Computed values

Within vdW-DF-cx+SOC, MnNaKH6 (F-43m) (remark: doubtful: it includes the strain energy of another functional's geometry) is found to have an excess enthalpy over a mechanical mixture of Fm-3m K2MnH6 and Fm-3m Na2MnH6 of 15.52 meV atom⁻¹.